Calculated properties

Task: estimate the r2SCAN ΔSCF on r2SCAN+rVV10 geometries result for a surface Mg atom (bonded to H and 5 O; level with the adsorbate-free surface's top heavy atom; one of 2 alike) beside intact adsorbed SiH3(NMe2) on MgO(100) (clean surface) (areal coverage of 0.71 per square nanometer) (remark: its lab check passed, but had no case like this).
Answer: Mg 2p3/2 CLS relative to the substrate component 0.54 eV, Mg 2p3/2 XPS shift due to initial-state effects, measured from the substrate's own peak 0.44 eV and final-state (screening) contribution to the Mg 2p3/2 binding energy shift from the substrate line 0.10 eV